Calculated properties

Calculations on Mn-substituted 2H-WSe₂ (P63/mmc, 4.17% of W replaced, N_Mn = 6.7×10²⁰ cm⁻³) (bulk van der Waals crystal, ordered neutral dopants, lattice fixed at undoped-host r2SCAN+rVV10 values, mm2 (C2v) site, without spin-orbit coupling) with r²SCAN on r²SCAN+rVV10 geometries (remark: not checked against measurements; another form is close in energy, and other methods may prefer it) yield a shift on doping of the lowest level into which the conduction band edge splits (majority spin) of 0.011 eV, a spectral weight of the lowest level into which the conduction band edge splits (majority spin) of 45 %, a shift on doping of the second-lowest level into which the conduction band edge splits (majority spin) of 0.075 eV, a spectral weight of the second-lowest level into which the conduction band edge splits (majority spin) of 12 %, a shift on doping of the third-lowest level into which the conduction band edge splits (majority spin) of 0.132 eV and a spectral weight of the third-lowest level into which the conduction band edge splits (majority spin) of 10 %.
Calculations on a C atom (in C2H5; bonded to 3 H and C; one of 2 alike) of reacted GaEt3 (split into C2H5Ga (on Pd) and 2 × C2H5 (on Pd)) on pristine palladium (111) substrate (adsorbed at an areal density of 0.95/nm²) with r²SCAN+rVV10 (remark: other products may be lower) yield a shortest bond length C-H of 1.09 Å, a longest bond length C-H of 1.10 Å, a bond length C-C of 1.51 Å and a height above the adsorbate-free surface's top heavy atom of 2.9 Å.
Calculations on Ru(EtCp)2 adsorbed on fluorinated rutile TiO2(110), with 5.2 terminal F and 5.2 bridging F per nm² (adsorbed without dissociation, 0.87/nm²) with r²SCAN+rVV10 (remark: the gap nearly closes, so it's sensitive to the cell and method; the surface is metastable, as it has a lower form) yield a shortest nonbonded distance from adsorbate H to surface Ti of 3.18 Å, a largest change in Ru-C bond length on adsorption of 0.057 Å and a largest change in C-C bond length on adsorption of 0.013 Å.
Calculations on Mg_Hf-N_O in HfO₂ in Pca2₁ (charge +2, at a 3-fold site of O, C1 symmetry, local vibrational mode: the highest of 2) with r²SCAN yield a share of the mode's kinetic energy (on the defect's N) of 0.60, a share of the mode's kinetic energy (on an O 1.35 Å from the defect's N) of 0.25 and a share of the mode's kinetic energy (on an O 1.37 Å from the defect's N) of 0.14.
Calculations on an O atom (bonded to 3 Ga; 2.74 Å from the defect) at an O vacancy (charge +2; the missing O was bonded to 3 Ga; nearest metals Ga at 1.8 Å, Ga at 2.5 Å, Ga at 2.5 Å, Ga at 2.5 Å and Ga at 3.1 Å) in amorphous Ga2O3 with r²SCAN (remark: not checked against measurements; a learned potential made the glass; includes a lasting rearrangement of the glass; without the cell's charged background, about 0.2 eV higher per unit of positive charge; with the core hole its sign may differ) yield an initial-state O 1s binding-energy shift (relative to its element's mean in the defect-free film) of 0.22 eV and an initial-state O 1s binding-energy shift (relative to the same atom without the defect) of 0.03 eV.
With HSE06+D3(BJ)//r²SCAN+rVV10, we obtain for Fe_4 cluster on 1L-MoTe₂ (putative global minimum, unreacted with the surface) (remark: the same calculation in r2SCAN+rVV10 missed its lab check; rests on an intact structure that is metastable against reacting with the surface; the program warned about an electronic state; the flat form isn't level) a binding energy per atom against free atoms (positive if bound) of 1.80 eV and an energy to split into adsorbed clusters of 2 and 2 atoms of 0.35 eV.
Calculations on antipolar orthorhombic (Pbca) Hf0.5Zr0.5O2 with Ba on 3.12% of the cation sites and compensating vacancies on 1.56% of the O sites (clamped to the polar phase's (001) plane at +2% biaxial strain, in its own lowest orientation, one quasi-random Zr16Hf15BaO63 cell) with GGA-PBEsol (remark: not checked against measurements) yield a shortest edge of the pseudocubic cell of 4.945 Å, a middle edge of the pseudocubic cell of 5.138 Å and a longest edge of the pseudocubic cell of 5.368 Å.
Calculations on an O atom (bonded to 4 Ga at 1.88 to 2.08 Å) in amorphous ternary oxide containing indium and gallium in a mole ratio of 1 to 2 (quenched structure 3, no defects) with HSE06 on r²SCAN geometries (remark: such values missed their lab check; a learned potential made the glass) yield a quadrupole coupling C_Q of ¹⁷O of -3.11 MHz.
Calculations on a Ga atom (neighbours O at 1.86, 1.88, 1.88 and 1.94 Å; nearest metal Ga at 3.04 Å; 3.99 Å from the defect) at an O vacancy with one H 3.6 Å away (charge 0; as H on metal; the missing O was bonded to 1 Ga and 3 Zn; the metals nearest to the vacant site are Zn at 1.4 Å, Ga at 1.8 Å, Ga at 3.2 Å, Zn at 3.4 Å and Ga at 3.6 Å) in amorphous oxide with a metal composition of In:Ga:Zn = 1:3:2 with LAK on r²SCAN geometries (remark: not checked against measurements; a learned potential made the glass; the isotropic part lacks core polarization; this form is never the stable one in HSE06) yield an isotropic ⁶⁹Ga hyperfine coupling of 45.6 MHz, a principal ⁶⁹Ga hyperfine value (smallest in size) of 43.5 MHz, a principal ⁶⁹Ga hyperfine value (middle in size) of 43.9 MHz and a principal ⁶⁹Ga hyperfine value (largest in size) of 49.2 MHz.
Calculations on the reaction NiCp(NO)* → Ni(Cp)* + NO* on Al/Ni-terminated NiAl(110) precovered with 22.4 Ni per nm² (lateral cell area: 0.94 nm²) with rev-vdW-DF2 (remark: this method missed its lab check on clean surfaces' barriers; the surface itself rearranges; the layer rearranges into a higher form than its reference, and a lower one may exist; it binds differently on the clean surface) yield an energy of the transition state less that on the clean surface, both relative to the gas of -1.59 eV.
Calculations on In_Sn-In_Sn in rutile SnO₂ in P4₂/mnm (charge 0, spin 1, about Cs symmetry, nucleus: Sn with 6 O at 2.05 to 2.08 Å, 7.4 Å from the atom with the most spin, mean of 2 alike) with PBEsol on HSE06 geometries (remark: not a gapped ground state in this method; the isotropic part lacks core polarization) yield an isotropic ¹¹⁹Sn hyperfine coupling a of 16.0 MHz and an axial ¹¹⁹Sn hyperfine coupling b (A∥ = a + 2b) of -0.17 MHz.
With HSE06 ΔSCF on r²SCAN+rVV10 geometries, we obtain for a C atom (in C4H10AlO3; bonded to 3 H and C; one of 2 alike) of the adsorbed product of the step O-AlEt2* + O3 → O-AlEt(OOOEt)* (earlier: AlEt3 monomer binds at O-H and loses Et as C2H6) on α-cristobalite SiO₂(101) surface with 4.9 single silanol groups per nm² (adsorbed at an areal density of 0.61/nm²) (remark: not checked against measurements; the product may have lower forms) a core-level C 1s binding-energy shift (relative to C bonded to 3 H and C in gaseous AlEt3) of -0.42 eV.
Calculations on an O atom (bonded to 1 In and 2 Ga; 3.23 Å from the defect) at an O vacancy holding two H (charge +2; as one H on metal and a hydroxyl; the missing O was bonded to 2 In and 2 Ga; nearest metals Ga at 1.9 Å, Ga at 2.4 Å, In at 2.5 Å, In at 3.0 Å and In at 3.4 Å) in amorphous oxide with a metal composition of In:Ga:Zn = 2:3:1 with LAK on r²SCAN geometries (remark: such values missed their lab check; a learned potential made the glass) yield a quadrupole coupling C_Q of ¹⁷O of 5.07 MHz.
Calculations on V interstitial in a-Ir₄₅Ta₅₅ (atom relaxed after insertion at the largest voids, unweighted mean over sites) with PBEsol on r²SCAN geometries (remark: not checked against measurements; a learned potential made the glass) yield a solution energy (against bulk V) of -0.02 eV and a solution energy at the easiest hop's saddle (against bulk V) of 1.27 eV.
Calculations on the gas-phase dissociative ionization e⁻ + FeCpH(CO) → FeCpH + CO⁺ + 2 e⁻ with CCSD(T)//ωB97X-D3(BJ) (remark: not checked against measurements; some of this molecule's thresholds have a large triples correction) yield a thermochemical threshold energy at 0 K of 15.00 eV.
With r²SCAN, we obtain for F_S-P_S in 2H-MoS₂ in P6₃/mmc (2H polytype, at the measured lattice, charge 0, atom: P with 3 Mo at 2.41 to 2.44 Å and 1 S at 3.12 Å, part of the defect) a Bader charge of P (ground state) of -0.41 e.
Calculations on Y-doped polar orthorhombic HfO₂ (Pca2₁) with Y on 6.25% of cation sites and charge-compensating vacancies on 1.56% of O sites (Hf₃₀Y₂O₆₃ SQS (one configuration), (001) film strained biaxially by -1%, collective polarization reversal, o-t-o path) with LDA (remark: not checked against measurements) yield a switching barrier of 59.9 meV per formula unit, an energy of the reversed state relative to the start, with the dopants left in place of 17.6 meV per formula unit and a spontaneous polarization (half the charge switched along c) of 53.9 μC/cm².
With TASK on r²SCAN+rVV10 geometries, we obtain for 2H-MoS2 (P63/mmc) with Sb on 2.08% of the S sites (7.7×10²⁰ cm⁻³) (bulk layered crystal, periodic array of neutral dopants, at the undoped r2SCAN+rVV10 lattice, no spin-orbit coupling) (remark: not checked against measurements) a shift of the valence band edge on doping (aligned at the host's cores) of 0.087 eV, a spectral weight kept by the valence band edge of 96 %, a share of the valence band edge on Sb of 2.5 %, a shift of the conduction band edge on doping (aligned at the host's cores) of -0.005 eV, a spectral weight kept by the conduction band edge of 94 % and a share of the conduction band edge on Sb of 0.5 %.
With HSE06 on r²SCAN geometries, we obtain for the recoil ejection of SiH3 from the surface of dimerized Si(100) (2×1) precovered with one H per dimer atom and loaded with an additional 5.1 HCl per nm² (whole SiH₃ group kicked along the outward surface normal, 1 Si–Si bond to the surface, group's Si atom 2.39 Å below the topmost atom, 1.18 nm² cell, 0 K) (remark: the same calculation in r2SCAN missed its lab check on differences between elements' cohesive energies) a frozen-atom removal energy (to take neutral SiH3 far away with every atom frozen) of 2.79 eV.
With harmonic transition-state theory on rev-vdW-DF2, we obtain for the dissociation of adsorbed (CH₃)₂NNH₂ to adsorbed N(CH₃)₂ and NH₂ on the Ir(111) surface with NH preadsorbed at a coverage of 7.8 nm⁻² (lateral cell area: 1.03 nm²) (remark: this method missed its lab check on clean surfaces' barriers; the layer has a lower arrangement that the search missed; any barrier to entering the layer is left out; may be too fast, as any rise to the separated fragments isn't counted) a log10 of the reaction probability per collision from the gas (300 °C, if the layer doesn't block it) of -5.4.
Calculations on Zn_i in amorphous Ru₇₀Ta₃₀ (atom relaxed after insertion at the largest voids, unweighted mean over sites) with RPBE on r²SCAN geometries (remark: not checked against measurements; a learned potential made the glass) yield a solution energy (against bulk Zn) of 0.18 eV.
Calculations on the reaction HF(g) → F(surface) + 1/2 H2(g) on F-adsorbed Rh(100) (θ = 27.9 F/nm², initially adsorbate-free surface) (A = 1.15 nm² per surface cell) with RPBE//r²SCAN+rVV10 (remark: r2SCAN+rVV10 missed its lab check; a rebuilt layer, which a real surface needn't reach; its electronic state is in doubt; r2SCAN+rVV10's magnetism here may be an artefact) yield a mean reaction energy (from zero up to this coverage) of 0.82 eV.
Calculations on an In atom (bonded to 5 O; 3.22 Å from the defect) at interstitial H (charge +1; as a hydroxyl; nearest metals In at 2.6 Å, In at 2.7 Å, Ga at 2.7 Å, In at 2.8 Å and In at 3.0 Å) in amorphous In-Ga-Zn oxide (In:Ga:Zn = 2:1:2) with r²SCAN (remark: such values missed their lab check, which had only other elements; a learned potential made the glass) yield a quadrupole coupling C_Q of ¹¹⁵In of -239 MHz and a field-gradient asymmetry η of 0.62.
With PBE0-D3(BJ)/SMD//B3LYP-D4, we obtain for the reaction in water in which H₂O₂, acting with HF, oxidizes the Ge–Si bond of GeH(SiH₃)(OH)-SiH₃ (a molecular model of SiGe) (1 mol dm⁻³ preassociated etchant, 3 further water molecules treated explicitly, oxidation in more than one elementary step) (remark: this method missed its lab check; ωB97M-V's barriers for Ge and SiGe are far above those from measured etch rates) a Gibbs energy barrier at 25 °C (largest rise from the reactants or any minimum reached first) of 77.9 kJ/mol and a log10 of the Eyring rate per bond in s⁻¹ (25 °C, 1 mol/L of preassociated etchant) of -0.9.
With rev-vdW-DF2 with HSE06 band edges, we obtain for the Ca_Sc defect in bixbyite Sc₂O₃ (at the 8a Wyckoff position, CN = 6 (O), d_avg = 2.12 Å, Δμ_i = 0 for all exchanged species, referenced to the pure elements) (remark: not checked against measurements) a formation energy with Fermi level in mid gap of 2.17 eV and a most stable charge with Fermi level in mid gap of -1 e.
With B3LYP-D4/C-PCM, we obtain for the second transition state in the aqueous cleavage of the Ge-Si bond of GeH3-SiH3 (a cluster model of SiGe) by OH⁻ with N(CH3)4⁺ (3 further explicit waters, etchant at 1 mol/L, its parts already together, direct path with no adduct; at this point: H transfer) a Ge-Si distance (bond to the leaving group) of 4.165 Å and a magnitude of the imaginary frequency of 1171 cm-1.
Calculations on the reactant complex of the gas-phase protolysis MoO2Cl2 + CH3SH → MoO2(CH3S)Cl + HCl (singlet) with ωB97X-D3(BJ) yield an entropy at 298 K and 1 bar relative to the separated reactants of -159.7 J/(mol K) and a total Hirshfeld charge on the first reactant's atoms of -0.29 e.
With r²SCAN, we obtain for interstitial H in amorphous In-Ga-Sn oxide (In:Ga:Sn = 1:1:1) (remark: a learned potential made the glass; not checked against measurements; leaves out levels buried in the valence band; some of its traps are shallow in r2SCAN, and may ionise in a larger cell) a standard deviation over sites of the filled Kohn-Sham defect level (charge -1, as a hydroxyl beside two trapped electrons) of 0.38 eV.
With PBEsol on HSE06 geometries, we obtain for an O vacancy (charge 0; 3.5 Å into the monoclinic HfO2 from the interface; nearest its centre are Hf at 2.0 Å, Hf at 2.0 Å and Hf at 2.1 Å) in a stack of monoclinic HfO₂(001) slab supported on non-crystalline SiO₂ (remark: atoms' shifts narrowly missed their lab check; one small model of the interface) an initial-state Hf 4f binding-energy shift caused by the defect (one atom 2.0 Å from the defect's centre, the lower in value of 2 sorts there) of -0.05 eV, an initial-state Hf 4f binding-energy shift caused by the defect (one atom 2.0 Å from the defect's centre, the higher in value of 2 sorts there) of 0.04 eV, an initial-state Hf 4f binding-energy shift caused by the defect (one atom 2.1 Å from the defect's centre) of -0.25 eV, an initial-state O 1s binding-energy shift caused by the defect (one atom 2.5 Å from the defect's centre) of 0.22 eV, an initial-state O 1s binding-energy shift caused by the defect (one atom 2.7 Å from the defect's centre, the 3rd highest in value of 3 sorts there) of -0.02 eV and an initial-state O 1s binding-energy shift caused by the defect (mean over 2 atoms 2.7 Å from the defect's centre, the 2nd highest in value of 3 sorts there) of 0.08 eV.
Calculations on Al(C₂H₅)F on Al-terminated Ni₂Al₃(101̄1) with rev-vdW-DF2 yield a shortest bond from adsorbate Al to surface Al of 2.69 Å, a shortest bond from adsorbate F to surface Al of 1.85 Å, a Al-C bond length within the adsorbate of 1.98 Å, a C-H bond length within the adsorbate of 1.10 Å, a C-C bond length within the adsorbate of 1.53 Å and a Al-F bond length within the adsorbate of 1.90 Å.
Calculations on an O atom (bonded to 3 Ga; 2.81 Å from the defect) at an O vacancy (charge +2; the missing O was bonded to 3 Ga; nearest metals Ga at 1.9 Å, Ga at 2.2 Å, Ga at 2.3 Å, Ga at 3.0 Å and Ga at 3.5 Å) in amorphous Ga-Zn oxide (Ga:Zn = 5:1) with r²SCAN (remark: not checked against measurements; a learned potential made the glass; without the cell's charged background, about 0.2 eV higher per unit of positive charge; with the core hole its sign may differ) yield an initial-state O 1s binding-energy shift (relative to its element's mean in the defect-free film) of -0.49 eV and an initial-state O 1s binding-energy shift (relative to the same atom without the defect) of 0.00 eV.
With r²SCAN+rVV10, we obtain for wurtzite GaN with Mg on 25% of the cation sites and Sn on 25% of the cation sites (stress-free, one quasi-random Ga24Mg12Sn12N48 cell, uniform polarization reversal through the layered hexagonal structure) (remark: this method missed its lab check; real films switch at far lower fields) an intrinsic coercive field from the path's steepest slope (forward) of 27.8 MV/cm and an intrinsic coercive field from the path's steepest slope (backward) of 26.5 MV/cm.